Computed values

| Formula | Symmetry | Case | Functional | Remark | ⁷³Ge isotropic HF parameter a [MHz] | Anisotropic ⁷³Ge hyperfine coupling constant b (A∥ = a + 2b) [MHz] |
|---|---|---|---|---|---|---|
| diamond-cubic Ge | Fd-3m | C on Ge's site next to S on Ge's site, at the measured lattice, charge +1, spin 1/2, about C3v symmetry, nucleus: Ge with 4 Ge at 2.45 Å, 5.76 Å from the atom with the most spin, mean of 3 alike | DD-PBE0 on HSE06 geometries | the isotropic part lacks core polarization | -3.49 | -0.88 |